Simulation summary

* gas-phase dipolar dissociation e⁻ + B(CF3)2 → B(CF3)⁻ + CF3⁺ + e⁻: ωB97M-V//ωB97X-D3(BJ) (remark: not checked against measurements) thermochemical threshold at 0 K 11.14 eV
* the gas-phase dissociative ionization e⁻ + InCl(OH) → InCl + OH⁺ + 2 e⁻: PBE0-D3(BJ)//ωB97X-D3(BJ) (remark: not checked against measurements) thermochemical threshold at 0 K 14.55 eV